DFT results

ordered Sr$_{1.5}$Ca$_{0.5}$Zn (space group P4mm) by PBEsol → compression modulus 21 GPa
Fe$_{3}$Ni$_{8}$ intermetallic (space group C2/m), (001) surface plane, 8.6 Å film by r2SCAN → average DOS within approximately ±0.2 eV of the Fermi level 0.774 states/eV per atom, spin polarization near E$_{F}$ -64.80 %, largest local spin magnetic moment μ$_{spin}$ 3.237 μB
As1 In1 S1 (space group P2$_{1}$/m), Cd-for-In substitution (Cd$_\text{In}$), 1 in 8 by r2SCAN → calculated HOMO-LUMO gap 0.000 eV
silver (Ag) (space group Fm$\bar{3}$m) by PBEsol+D3(BJ) → average DOS within approximately ±0.2 eV of the Fermi level 0.271 states/eV per atom, ⟨v$_{F}$⟩ 13.97 10⁵ m/s
Au$_{2}$AgCuIn$_{2}$ intermetallic (space group P$\bar{4}$m2), neutral H at an interstitial site (H$_\text{i}$), 24-atom cell, from the pure elements by BEEF-vdW (remark: doubtful: it includes the strain energy of another functional's geometry) → formation energy E$_{f}$ 1.20 eV
ordered Hf$_{0.5}$Zr$_{1.5}$Al (space group P$\bar{3}$m1) by r2SCAN → average DOS within approximately ±0.4 eV of the Fermi level 0.864 states/eV per atom, modulus of rigidity (Hill average) 60.71 GPa, polycrystalline Young's modulus (Hill) 153.8 GPa, formation energy referenced to the P63/mmc phases of Zr$_{2}$Al and Hf$_{2}$Al 1.058 meV atom⁻¹, Poisson's ratio (Voigt–Reuss–Hill average) 0.267, v$_{L}$ (polycrystal) 5.268 km s⁻¹
calcium magnesium ruthenium oxide CaMgRu$_{2}$O$_{6}$ (space group P312) by MACE-MPA-0 (machine-learned potential) (remark: not the ground state) → v$_{t}$ (polycrystal) 2.914 km s⁻¹, Debye temperature (elastic) 419.3 K
hcp aluminum (space group P6$_{3}$/mmc), substitutional Ga dopant (Ga$_\text{Al}$), 1 in 48 by r2SCAN → substitutional energy 0.23 eV